DFT results

crystal & case & functional & remark & result \\
\hline
aqueous etch step in which water breaks the Ge-O bond of Ge(OH)F$_2$-OSiH$_3$ (cluster model for SiGe oxide) & microsolvated by 3 additional waters, in pure water, associative channel & r2SCAN-D4/SMD//B3LYP-D4 & this method missed its lab check & free energy of TS5 (Ge-O bond breaking) at 25 °C with respect to the separated reactants 5.3 kJ mol⁻¹; Gibbs free energy of the product complex relative to the separated reactants at 25 °C -13.5 kJ mol⁻¹ \\
the aqueous cleavage of the Si-N bond of Si(NH2)3-N(CH3)SiH3 (a cluster model of SiCN) by HF with H3O⁺ & 3 further explicit waters, etchant at 1 mol/L, its parts already together, associative path & r2SCAN-D4/SMD//B3LYP-D4 & this method missed its lab check; in ωB97M-V/SMD it lies below a neighboring minimum, so is no barrier from that side & TS5 Gibbs free energy w.r.t. reactants at infinite separation (H transfer, 25 °C) -135.0 kJ mol⁻¹ \\